First-principles data

We ran SevenNet-l3i5 (machine-learned potential) on τ-manganese aluminum (-0.8% biaxial strain in the (110) plane) and found that its min. optical phonon freq. at Γ (imag. as negative) is 268.6 1/cm.
We ran DFT (r2SCAN) on Ta2Ru (space group P-3m1) and found that its min. optical phonon freq. at Γ (imag. as negative) is 134.7 1/cm.
We ran DFT (LDA) on RbMgH2F (space group P4/mmm) and found that its min. optical phonon freq. at Γ (imag. as negative) is 169.1 1/cm, its mean high-frequency relative permittivity is 3.200, its long-wavelength index of refraction (isotropic average) is 1.789 and its birefringence Δn (n_e − n_o) is -0.094.
When ZrTiPd (space group P4/nmm) (-1.6% biaxial strain in the (001) plane) is calculated with hybrid DFT (HSE06), the min. optical phonon freq. at Γ (imag. as negative) is 78.78 1/cm.
When AgAlSnS4 (space group I-4) is calculated with MACE-MPA-0 (machine-learned potential), the min. optical phonon freq. at Γ (imag. as negative) is 55.19 1/cm.
We ran DFT (r2SCAN) on NbCoGa2 (space group P4/mmm) (-2% uniaxial strain along [100]) and found that its min. optical phonon freq. at Γ (imag. as negative) is 116.0 1/cm.
When Pb3GeS3Se (space group Pmmm) is calculated with DFT-PBEsol, the min. optical phonon freq. at Γ (imag. as negative) is -127.8 1/cm.
When VSn2Se4Te2 (space group C2/m) is calculated with r²SCAN+rVV10 (remark: not the ground state), the min. optical phonon freq. at Γ (imag. as negative) is 39.58 1/cm.
When CaLaRu2Sn2 (space group P4mm) is calculated with MACE-MPA-0 (machine-learned potential), the min. optical phonon freq. at Γ (imag. as negative) is 73.00 1/cm.
We ran GFN1-xTB (tight binding) on open-framework elemental silicon (Si24) (space group Cmcm) (+2.25% shear strain between [010] and [001]) and found that its min. optical phonon freq. at Γ (imag. as negative) is 46.60 1/cm.
When SrPtWO6 (space group P312) is calculated with DFT-PBEsol, the min. optical phonon freq. at Γ (imag. as negative) is 95.69 1/cm, the mean high-frequency relative permittivity is 5.232, the long-wavelength index of refraction (isotropic average) is 2.287 and the birefringence Δn (n_e − n_o) is -0.614.
We ran DFT (LDA) on Ga3AlSb4 (space group Amm2) (+2.4% uniaxial strain along [001], other dimensions held) and found that its min. optical phonon freq. at Γ (imag. as negative) is 41.63 1/cm.
We ran DFT-PBEsol on Sr4Te3 (space group R-3m) (at 2 GPa) and found that its min. optical phonon freq. at Γ (imag. as negative) is 42.65 1/cm.
We ran DFT (r2SCAN) on Sr2LiO2Br (space group R-3m) and found that its min. optical phonon freq. at Γ (imag. as negative) is 53.15 1/cm, its mean high-frequency relative permittivity is 3.067, its long-wavelength index of refraction (isotropic average) is 1.751 and its birefringence Δn (n_e − n_o) is -0.096.
We ran MACE-MPA-0 (machine-learned potential) on Ni3C (space group R-3c) (-1.2% biaxial strain in the (0001) plane) and found that its min. optical phonon freq. at Γ (imag. as negative) is 120.0 1/cm.
When CdIn2SnO6 (space group R3) (+3% uniaxial strain along [1-100], other dimensions held) is calculated with DFT-PBEsol, the min. optical phonon freq. at Γ (imag. as negative) is 93.90 1/cm.